DFT results

Crystal & Space group & Case & Method & Result \\
\hline
Pt₂TaSe₄Te₂ & #12 & - & DFT-LDA & density of states within about 0.2 eV of the Fermi energy 0.641 states/eV per atom \\
PbSnCl4 & R-3m & -1.2% biaxial strain in the (11-20) plane & PBE0@PBE & theoretical minimum direct band gap 4.819 eV \\